DFT results

According to AK13, AlGa3O4 (C2) (remark: doubtful) has a hole mass (harmonic mean over directions) of 0.800 m_e.

According to DFT (PBEsol), MgPbSSe (P-6m2, no. 187) has a hole mass (harmonic mean over directions) of 0.301 m_e, a shear modulus (Hill average) of 26.10 GPa, a Young's modulus (Hill average) of 68.54 GPa, an elastic constant C11 of 85.97 GPa and an elastic constant C12 of 44.55 GPa.